DFT results

| crystal | space group | functional | result |
|---|---|---|---|
| Cr2TiS4 | No. 8 | r2SCAN | maximum local spin magnetic moment μ_spin within a sphere 3.19 μ_B |
| CoPt3O6 | No. 65 | r²SCAN+U | maximum local spin magnetic moment μ_spin within a sphere 2.66 μ_B |
| Ti2Zn3 | No. 83 | r2SCAN | maximum local spin magnetic moment μ_spin within a sphere 0.75 μ_B; energy by which the best altermagnetic configuration is favored over the best non-altermagnetic one -50 meV per magnetic atom |
| CrTa6C3S6 | No. 12 | r2SCAN | maximum local spin magnetic moment μ_spin within a sphere 3.05 μ_B |